gas-phase silylation TiCpCl3 + SiH4 → Ti(SiH3)CpCl2 + HCl by transition-state theory with Eckart tunneling on PW6B95-D3(BJ)//ωB97X-D3(BJ) (remark: not checked against measurements) => log10 of the rate constant in cm³ molecule⁻¹ s⁻¹ (100 °C, high-pressure limit) -39.4, log10 of the rate constant in cm³ molecule⁻¹ s⁻¹ (200 °C, high-pressure limit) -34.0, log10 of the rate constant in cm³ molecule⁻¹ s⁻¹ (300 °C, high-pressure limit) -30.4, log10 of the rate constant in cm³ molecule⁻¹ s⁻¹ (400 °C, high-pressure limit) -27.9
near-interface oxygen vacancy in a-Al2O3/a-In3GaZn2O8, interface 1, depth 5.4 Å into a-In3GaZn2O8, CN(In) = 3, CN(Zn) = 1 by HSE06 (remark: one site in one model; a nearby site is lower; a lower state of another sort isn't counted; not converged with the cell's size; a charge may be bound only by the small cell; a lower structure may be missing; this method missed its lab check) => effective correlation energy U (charge +1) -0.12 eV
CHCHC adsorbed on Si-terminated HfSi(210) (axes b < c < a) by r2SCAN+rVV10//rev-vdW-DF2 (remark: the same calculation in rev-vdW-DF2 missed its lab check) => formation energy (against CH4(g) and H2(g)) 3.67 eV
clean Ru(0001) surface, reaction Si(nPr)Cl3 → SiC3H7* + Cl* + Cl* + Cl* (Si(nPr)Cl3 = trichloro(propyl)silane), slab cell with a surface area of 1.01 nm² by RPBE//r2SCAN+rVV10 (remark: not checked against measurements) => reaction energy (from the separated reactants to the adsorbed products, with the surface annealed) -2.16 eV
amorphous 1:1:4 indium-gallium-zinc oxide, H atom (neighbours Zn at 1.67 Å (which has 3 O), Zn at 1.71 Å (3 O); nearest O at 2.94 and 2.95 Å) at an O vacancy holding two H (charge 0; as two H on metals; the missing O was bonded to 1 Ga and 2 Zn; nearest metals Zn at 1.8 Å, Zn at 1.9 Å, Ga at 2.4 Å, Zn at 3.3 Å and Ga at 3.3 Å) by r2SCAN (remark: such values missed their lab check, which had only other elements; a learned potential made the glass) => quadrupole coupling C_Q of ²H 0.058 MHz, field-gradient asymmetry η 0.42
water-solvated [Hf(HO2)2(OH)2(H2O)2] complex, pentagonal bipyramidal, singlet, ligand bound by 2 O and 1 OH, protonated at O and coordinated O; ligand, in any protonation state: peroxide by ωB97M-V/SMD//B3LYP-D4 with 12 explicit outer waters => total intrinsic atomic orbital charge on the outer waters 0.10 e
La-substituted wurtzite GaN (33.3% cation-site substitution), (0001)-oriented film at -2% biaxial strain, single Ga32La16N48 special quasirandom structure, monodomain by r2SCAN (remark: not checked against measurements) => elastic constant C11 189 GPa, elastic constant C12 111 GPa, elastic constant C13 98 GPa, elastic constant C33 215 GPa, elastic constant C44 33 GPa
α-cristobalite SiO2(101) with 4.9 single silanols per nm², etch step (*O)2(*S)SiF + HF(g) + H2O(g) → (*O)(*S)SiF2 + *OH + H2O(g) (HF breaking the Si-O back bond, with H2O as the proton's relay; S in place of one of the site's O neighbours), 1.63 nm² cell by ωB97M-V//r2SCAN+rVV10 (remark: not checked against measurements) => co-adsorption energy of both molecules before reaction (negative if bound) -1.13 eV, reaction energy (from the separated reactants to the separated products) 0.10 eV, reaction energy (from the separated reactants to the separated products, at the best site found) -0.29 eV, reaction energy (from the separated reactants to the adsorbed products, before desorption) -0.29 eV
NH2/NH3-terminated AlN(0001), with NH2 on 3/4 and NH3 on 1/4 of the topmost Al atoms, (1-ethyl-1,4-cyclohexadiene)(ethylbenzene)ruthenium adsorbed, slab cell with a surface area of 1.00 nm² by ωB97M-V//r2SCAN+rVV10 (remark: not checked against measurements; crowded by its periodic images; the polar slab has an unscreened field) => molecular adsorption energy (negative if bound) -1.04 eV
4H-SiC in P63mc, F on C's site next to interstitial F, 4H polytype, charge +1, spin 1/2, on the quasi-cubic site of C, about C1 symmetry, nucleus: F with 2 Si at 1.76 to 1.82 Å, part of the defect, 1.82 Å from the atom with the most spin by HSE06 (remark: probably depends on the cell's size) => net spin on the atom (in its Voronoi cell) 0.032 electrons, net s spin on the atom (in its PAW sphere) 0.008 electrons, net p spin on the atom (in its PAW sphere) -0.001 electrons
the gas-phase reaction Hf(NMe2)3(SH) → Hf(NMe2)3 + SH by a collision-limit estimate on CCSD(T)//PBE0-D3(BJ) (remark: not checked against measurements) => log10 of an upper bound on the high-pressure rate constant in s⁻¹ (200 °C) -29.1, log10 of an upper bound on the high-pressure rate constant in s⁻¹ (300 °C) -20.9, log10 of an upper bound on the high-pressure rate constant in s⁻¹ (400 °C) -15.3
Zn_Si defect 2.1 Å beneath the Sc-terminated (010) surface of ScSi, axes c < a < b by RPBE on rescaled rev-vdW-DF2 geometries (remark: the same calculation in rev-vdW-DF2 missed its lab check on pure metals; run without spin, though it may be magnetic; reference state: run without spin, though it may be magnetic) => segregation energy (from the like site 5.4 Å deep, negative if this site is favored) -0.14 eV
an O vacancy in amorphous In-Ga oxide (In:Ga = 2:1), 180-atom sample no. 5, Fermi level at the conduction band minimum, against ½O2 by HSE06 (remark: a learned potential made the glass; not checked against measurements; corrected for the glass's own relaxation) => lowest formation energy plus long-range migration barrier (charge +2) 2.14 eV
YPd2Ge in Pnma, r2SCAN structure, axes c < b < a by LAK + Boltzmann transport with a constant mean free path (remark: not checked against measurements) => transverse orbital magnetoresistance Δρ/ρ (averaged over three axes, with field times mean free path at 100 T nm) 2.3 %, transverse orbital magnetoresistance Δρ/ρ (averaged over three axes, with field times mean free path at 1000 T nm) 66 %, longitudinal orbital magnetoresistance Δρ/ρ (averaged over three axes, with field times mean free path at 100 T nm) 0.88 %, longitudinal orbital magnetoresistance Δρ/ρ (averaged over three axes, with field times mean free path at 1000 T nm) 16 %
IGZO in P2/m, Zn vacancy defect neighboring H at an interstitial site, Ga/Zn row ordering, q = -1, point group Cs by PBEsol at r2SCAN's lattice => bond length H-O (at the defect) 0.994 Å, distance H···O (to the nearest acceptor that the defect's H faces) 2.29 Å
Al(CH2CHCH2)(CH3)* → Al(CH2CHCH2)* + CH3* on Al/Ir-terminated IrAl(110) by rev-vdW-DF2 (remark: the saddle has no imaginary mode on a rigid slab) => Al-C distance in the transition state (breaking bond) 3.49 Å, net Bader charge on the adsorbate in the transition state 0.61 e, zero-point correction to the forward barrier 0.01 eV
hydrogenated a-Si containing 10 atomic percent hydrogen (represented by H12Si108), one HCl molecule, passing through the 11-membered silicon ring at one cell's bottleneck, centered 1.25 Å from the nearest atom of the glass before gas insertion, closest approach H to H 1.99 Å by rev-vdW-DF2 on r2SCAN+rVV10 geometries (remark: not checked against measurements; a learned potential made the glass; for the intact gas, which may also react with the glass) => barrier to permeation (highest point of the easiest path through the glass, relative to the free gas) 2.69 eV, barrier to diffusion (highest point of the easiest path through the glass, relative to the lowest site) 2.46 eV
amorphous 1:3:6 indium-gallium-zinc oxide, O atom (bonded to 1 In and 3 Zn at 1.95 to 2.07 Å), defect-free quenched configuration #1 by LAK on r2SCAN geometries (remark: such values missed their lab check; a learned potential made the glass) => quadrupole coupling C_Q of ¹⁷O -3.31 MHz
gas-phase dissociative electron attachment e⁻ + imidazole → C3H3N2⁻ (SMILES C1=CN=C[N]1) + H by B2GP-PLYP-D3(BJ)//ωB97X-D3(BJ) (remark: not checked against measurements) => thermochemical threshold energy at 0 K 1.48 eV
CH3CH* → CH3* + CH* on Al/Ni-terminated NiAl(110) by harmonic transition-state theory on optB88-vdW//rev-vdW-DF2 (remark: the same calculation in rev-vdW-DF2 missed its lab check on barriers) => log10 of the forward rate constant in s⁻¹ (200 °C) 1.6, log10 of the forward rate constant in s⁻¹ (300 °C) 3.6, log10 of the forward rate constant in s⁻¹ (400 °C) 5.0, log10 of the backward rate constant in s⁻¹ (300 °C, per site at unit coverages) 4.0
gaseous MoO2Cl2(py), name: dichlorodioxo(pyridine)molybdenum by binary-encounter-Bethe (BEB) theory on Hartree-Fock orbitals with an ωB97M-V threshold (remark: not checked against measurements; Hartree-Fock's electronic state may differ from DFT's) => total electron-impact ionization cross section at 12 eV 0.270 Å², total electron-impact ionization cross section at 15 eV 2.17 Å², total electron-impact ionization cross section at 20 eV 6.76 Å², total electron-impact ionization cross section at 30 eV 14.1 Å², total electron-impact ionization cross section at 50 eV 20.8 Å², total electron-impact ionization cross section at 70 eV 22.7 Å²
bixbyite In2O3 in Ia-3, N on O's site next to interstitial H, charge +1, spin 1/2, about C1 symmetry, nucleus: O with 4 In at 2.12 to 2.23 Å, 2.89 Å from the atom with the most spin by DD-PBE0 on HSE06 geometries (remark: this charge is never the stable one) => isotropic ¹⁷O hyperfine coupling a -8.14 MHz, axial ¹⁷O hyperfine coupling b (A∥ = a + 2b) -7.49 MHz, net spin on the atom (in its Voronoi cell) 0.039 electrons
clean Si(001)-(2×1) terraces separated by rebonded SB steps, reaction SiHCl3(g) → SiCl3* + H* (dissociative adsorption) at two neighbouring rebonded atoms at a step's foot (bare Si and bare Si), lateral cell area of 4.73 nm² by transition-state theory on rev-vdW-DF2//r2SCAN+rVV10 (remark: r2SCAN+rVV10 missed its lab check on barriers; a structure isn't fully relaxed; its electronic state is in doubt; the steps were kept buckled, though a level form with spins is lower in some methods) => log10 of the rate constant of crossing the barrier in s⁻¹ (from the adsorbed state, 800 °C) 11.8, log10 of the rate constant of crossing the barrier in s⁻¹ (from the adsorbed state, 1000 °C) 11.8
O at the Σ9 (111)/(-1-15)[1-10] ATGB of fcc Cu, solute coverage of one atom per 1.00 nm² by RPBE (remark: the same calculation in r2SCAN missed its lab check) => segregation energy from an interstitial site in bulk Cu (negative if bound) (most stable site) -0.72 eV